Calculations on [Hf(C4H6NO4)(OH)3(H2O)2] in aqueous solution (distorted octahedral, singlet, ligand bound by 1 carboxyl O, protonated at amine N; ligand, in any protonation state: L-aspartate) with ωB97M-V/SMD//B3LYP-D4 with no outer waters yield a Wiberg bond order from Hf to the ligand's carboxyl O of 0.45, a lowest Wiberg bond order from Hf to hydroxide of 0.84, a highest Wiberg bond order from Hf to hydroxide of 0.85, a lowest Wiberg bond order from Hf to water of 0.30 and a highest Wiberg bond order from Hf to water of 0.33.